Calculated properties

HfFeP (hafnium iron phosphide) in Pnma by DFT-r2SCAN -> bulk elastic modulus 171 GPa
MnCo2Ga3Ge2 in R-3m by DFT-r2SCAN -> bulk elastic modulus 104 GPa
LaAsSe in Pnma by r²SCAN+rVV10 -> bulk elastic modulus 72 GPa
V₂NiH₆ (vanadium nickel hydride) in Cm by DFT-r2SCAN -> bulk elastic modulus 104 GPa